Formula, Space group, Case, Functional, Lattice strain Δd/d0 of the (0001) planes [%]
Ba2ScBiO6, R-3, +2% biaxial strain in the (0001) plane, PBEsol, -1.312
Ga3P2As, P3m1, -3% biaxial strain in the (0001) plane, r²SCAN, 1.356
CdIr2Sn2, P-3m1, +1% biaxial strain in the (0001) plane, r²SCAN, -0.936
trigonal Be₃Hg₂S₆Zn, P3m1, (0001) in-plane biaxial strain of -1.2%, r²SCAN, 0.586